Simulation summary

Calculations on a C-for-As substitution (CAs) in zincblende indium arsenide (in the q = -1 charge state) with HSE06 (partly with r²SCAN force constants) + T-matrix (remark: not checked against measurements; the defect's scattering is probably a little low; a weak resonance can come from the cell's size) yield a phonon frequency at the scattering resonance of 2.6 THz.
Calculations on the gas-phase dissociative electron attachment e⁻ + CuCp(NCMe) → CuCp⁻ + MeCN (NCMe: acetonitrile) with PBE0-D3(BJ)//ωB97X-D3(BJ) (remark: not checked against measurements; a structure keeps a stray imaginary mode) yield a 0 K thermochemical limit for the reaction of 0.70 eV.
Calculations on the B interstitial (B(i)) in beta-silicon nitride in P6_3/m with DD-RSH-CAM (remark: a lower state may be missing; the guest may have taken a host atom's site; this method missed its lab check on levels) yield a reorganisation energy λ for hole capture by a centre of charge 0 of 0.93 eV, a mean energy of the phonons coupled to hole capture by a centre of charge 0 of 71 meV, a lower bound on the Huang–Rhys factor S for hole capture in charge state 0 of 12.9, a classical nonradiative hole-trapping barrier (defect charge 0 before capture) of 2.82 eV, a peak photon energy emitted if hole capture by the 0 charge state is radiative of 3.23 eV and a 300 K emission peak width (FWHM) for capture of a VBM hole by the 0 charge state of 0.65 eV.
With r²SCAN+rVV10//rev-vdW-DF2, we obtain for SiH2Cl2* → SiH2Cl* + Cl* on Ru/Si-terminated RuSi(110) with the CsCl structure (remark: not checked against measurements) a surface reaction energy ΔE, each adsorbate in its own cell of 0.38 eV.
With PBEsol, we obtain for vacancy-assisted diffusion of substitutional Ga on In sites in bixbyite indium(III) oxide (path: the lowest for long-range travel, charge -3) (remark: a rival form or path lies close; not checked against measurements) a migration volume (positive if pressure raises the barrier) of -0.2 Å3, a minimum ∂Em/∂ε_biax over orientations, (001) plane, tensile strain positive of -114 meV/%, a dE_m/dε for in-plane biaxial strain, (001) plane (ε > 0 in tension, max. over orientations) of 123 meV/%, a min. dE_m/dε over orientations (uniaxial stress ∥ [110], tensile ε > 0) of -76 meV/% and a maximum strain derivative of the migration barrier over orientations, uniaxial stress along [110] (tensile strain positive) of 90 meV/%.
Calculations on an ordered monolayer of the alkyne C8H6 (R-C≡CH → RCC* + ½ H2, R = phenyl) on (0001) face of bare ruthenium with BEEF-vdW on rev-vdW-DF2 geometries (remark: this kind of calculation missed its lab check) yield a SAM packing density with the lowest energy per adsorbate (3.17 vs 3.97 vs 4.54) of 3.97 molecules/nm².
With r²SCAN+rVV10, we obtain for the reaction OH* + OctPO3H2 → C8H18O3P* + H2O (OctPO3H2 = octylphosphonic acid) on amorphous SiO2 with 4.1 OH per nm² (2.90 nm² cell) (remark: one patch of a glass that a learned potential made; the slab has a lower form) a bond distance of the new Si-O bond in the final state of 1.64 Å.
With optB88-vdW//r²SCAN+rVV10, we obtain for the reaction Ru(EtCp)(dmpd) → C14H19Ru* + H* (by C-H scission, on the surface's metal atoms; Ru(EtCp)(dmpd) = (2,4-dimethylpentadienyl)(ethylcyclopentadienyl)ruthenium) on bare TiN(100) (1.16 nm² cell) (remark: r2SCAN+rVV10 missed its lab check on barriers; its electronic state is in doubt) an energy barrier with respect to the adsorbed state of 1.71 eV and a ΔE‡ relative to the separated reactants of 0.51 eV.